Computed values

crystal; space group; case; functional; remark; result
IrNiSi; #129; (100)-oriented surface, 12.2 Å film; DFT (PBEsol); -; N(E) within ~0.2 eV of EF 0.814 states/eV per atom
Mg2Au4CuSn; R-3m; (10-10) surface, 6.6 Å film; DFT (r2SCAN); doubtful; N(E) within ~0.2 eV of EF 0.345 states/eV per atom
Ta2Se3; P21/m; -; hybrid DFT (HSE06); -; N(E) within ~0.2 eV of EF 0.323 states/eV per atom
La6Al7; R-3m; (10-11) surface, 14.9 Å film; SOGGA; -; N(E) within ~0.2 eV of EF 0.890 states/eV per atom
BaZn₂Sb₂; #164; -; r²SCAN+D3(BJ)-ATM; -; N(E) within ~0.2 eV of EF 0.032 states/eV per atom
VSnS₂Se₂; #6; ultrathin sheet, 1 layer; DFT (LDA); -; "N(E) within ~0.2 eV of EF 0.515 states/eV per atom; spin polarization P close to the Fermi level 52.25 %; maximum local spin moment 0.806 μ_B"
FePt3Ni4; Immm; -; DFT (r2SCAN); -; "N(E) within ~0.2 eV of EF 0.804 states/eV per atom; spin polarization P close to the Fermi level -72.45 %; maximum local spin moment 3.413 μ_B"
Ba2AuCu; R3m; (11-20) surface, 6.8 Å film; DFT (LDA); -; N(E) within ~0.2 eV of EF 0.524 states/eV per atom